First-principles data

GaN, (Fe$_\text{Ga}$ + Sn$_\text{Ga}$) complex, charge +1, spin 5/2, about Cs symmetry, nucleus: Ga with 4 N at 1.94 to 1.95 Å, 3.17 Å from the atom with the most spin, mean of 2 alike by r2SCAN on HSE06 geometries -> C$_Q$(⁶⁹Ga) 3.56 MHz, atomic spin population (Voronoi partitioning) 0.011 electrons